{"compound": "fcc Cu (110) on top of orthorhombic PbO (100)", "method": "r2SCAN+rVV10 with HSE06 band edges", "remark": "this method failed a lab check: a barrier's change between two metals on one substrate", "electron Schottky barrier [eV]": 0.80, "hole Schottky barrier [eV]": 2.10}
{"compound": "interface between La (111) and fluorite-type CaF₂ (110)", "method": "r2SCAN+rVV10 with HSE06 band edges", "electron Schottky barrier [eV]": 2.23}
{"compound": "Rh(001) on B-ended NbB2(0001) (aluminium diboride structure)", "method": "r2SCAN+rVV10", "equilibrium interface separation deq [Å]": 1.63}
{"compound": "WC-type ZrTe (101̄0) deposited on hexagonal Mo₂GaC (0001)", "method": "r2SCAN+rVV10", "work of separation [J m-2]": 2.28, "d_min (film–substrate) [Å]": 2.69, "ΔΦ (ZrTe relative to Mo₂GaC) [eV]": -0.17}
{"compound": "Be impurity on the Ga site at the Pt(001)/GaN(0001) interface", "system": "1.42×10¹⁴/cm²", "method": "DFT-HSE06", "remark": "the cell has a built-in field; a lone dopant may differ; an idealized interface; the same calculation in r2SCAN failed its lab check on Si and Ge", "n-type Schottky barrier height [eV]": 2.11, "Schottky barrier height for holes [eV]": 1.09}
{"compound": "CdZnTe₂ (001) covered by NiAl", "method": "DFT-r2SCAN", "γ_int [J m-2]": 1.38}
{"compound": "amorphous Al0.5B0.5O0.33N0.78 on 4H-SiC", "method": "r2SCAN with hybrid band edges", "remark": "a learned potential made the glass", "hole barrier height [eV]": 1.27}
{"compound": "zircon-type HfSiO₄ (110) deposited on δ-NbN (100)", "method": "r2SCAN+rVV10", "remark": "an idealized interface; this method failed its lab check", "high-frequency (clamped-ion) inverse interface capacitance [m²/F]": -1.7, "interface contribution to EOT (frozen ions) [Å]": -0.6}